compound & space group & system & method & remark & result \\
\hline
interstitial O at the coincidence interface of CoAl(110) with Si-terminated 3C-SiC(111) & - & areal solute density 1/0.90 nm⁻², commensurate 8:11 surface cells, θ = 12.4°, ε(SiC) = 3.1%, -3.3% & DFT (PBEsol) & not checked against measurements; an idealized interface, with no sites tried inside the SiC; the host has moments that may be an artifact; the interface was relaxed in a higher electronic state & most negative segregation energy from an interstitial site in bulk CoAl (negative if segregation is favoured) -3.34 eV \\
monoclinic hafnium dioxide & P21/c & titanium in an interstitial position, total spin moment of 0 μB in the +4 charge state and 1 μB in the +3 charge state & HISS & - & ΔQ (+4/+3) 3.90 amu^½ Å; largest single-atom relaxation between charge states +4 and +3 0.32 Å \\